First-principles data

Crystal; Space group; Case; Theory; Remark; Result
HfSnO4; P-421m; -; r²SCAN; doubtful: two programs disagree under PBEsol; "κ_l,avg (300 K) 21.89 W/mK; c-axis component of the lattice thermal conductivity tensor at room temperature 26.26 W/mK; directionally averaged lattice thermal conductivity at room temperature without isotope scattering 22.23 W/mK"
AlAs2Ga2P; I-4m2; under an applied pressure of 1 GPa; PET-OMat-S (machine-learned potential); -; "κ_l,avg (300 K) 34.77 W/mK; basal-plane (⊥ c) lattice thermal conductivity at room temperature 38.92 W/mK; directionally averaged lattice thermal conductivity at room temperature without isotope scattering 35.49 W/mK"
AlB5N6; P3m1; -; PET-OMAD-S (machine-learned potential); -; "κ_l,avg (300 K) 183.4 W/mK; basal-plane (⊥ c) lattice thermal conductivity at room temperature 240.8 W/mK; c-axis component of the lattice thermal conductivity tensor at room temperature 68.72 W/mK; directionally averaged lattice thermal conductivity at room temperature without isotope scattering 224.3 W/mK"
Cu2MgSe4Sn; I-42m; -; GGA-PBEsol; doubtful; "κ_l,avg (300 K) 4.454 W/mK; basal-plane (⊥ c) lattice thermal conductivity at room temperature 4.718 W/mK; c-axis component of the lattice thermal conductivity tensor at room temperature 3.924 W/mK; directionally averaged lattice thermal conductivity at room temperature without isotope scattering 4.508 W/mK"